According to optB86b-vdW on r2SCAN geometries, Au impurity in Al₂Pt [Fm-3m, no. 225] (element-rich limits at μi = μi(pure element) or where a vacancy formation energy reaches zero, other compounds neglected) (remark: the same calculation in r2SCAN missed its lab check; this route is in doubt) has an equilibrium activation energy Q for diffusion via Al vacancies in the Pt-rich limit, measured from its lowest-energy site of 1.82 eV and an equilibrium activation energy for diffusion by the Al vacancy mechanism, relative to its most stable site (Al-rich limit) of 5.87 eV.
According to r²SCAN, Fe impurity in Al₃Ni₂ [P-3m1, no. 164] (element-rich limits at μi = μi(pure element) or where a vacancy formation energy reaches zero, other compounds neglected) (remark: this method missed its lab check) has an equilibrium activation energy Q for diffusion via Al vacancies in the Ni-rich limit, measured from its lowest-energy site of 3.13 eV and an equilibrium activation energy for diffusion by the Al vacancy mechanism, relative to its most stable site (Al-rich limit) of 5.85 eV.
At the optB86b-vdW on r2SCAN geometries level, V impurity in AlNi [Pm-3m, no. 221] (element-rich limits at μi = μi(pure element) or where a vacancy formation energy reaches zero, other compounds neglected) (remark: the same calculation in r2SCAN missed its lab check) shows an equilibrium activation energy Q for diffusion via Al vacancies in the Ni-rich limit, measured from its lowest-energy site of 2.88 eV and an equilibrium activation energy for diffusion by the Al vacancy mechanism, relative to its most stable site (Al-rich limit) of 4.24 eV.
At the optB86b-vdW on r2SCAN geometries level, Pt impurity in AlSc [Pm-3m, no. 221] (element-rich limits at μi = μi(pure element) or where a vacancy formation energy reaches zero, other compounds neglected) (remark: the same calculation in r2SCAN missed its lab check; this route is in doubt) shows an equilibrium activation energy Q for diffusion via Al vacancies in the Sc-rich limit, measured from its lowest-energy site of 2.73 eV and an equilibrium activation energy for diffusion by the Al vacancy mechanism, relative to its most stable site (Al-rich limit) of 4.01 eV.
At the RPBE on r2SCAN geometries level, Ti impurity in Al₂Au [Fm-3m, no. 225] (element-rich limits at μi = μi(pure element) or where a vacancy formation energy reaches zero, other compounds neglected) (remark: the same calculation in r2SCAN missed its lab check) shows an equilibrium activation energy Q for diffusion via Al vacancies in the Au-rich limit, measured from its lowest-energy site of 1.74 eV and an equilibrium activation energy for diffusion by the Al vacancy mechanism, relative to its most stable site (Al-rich limit) of 2.37 eV.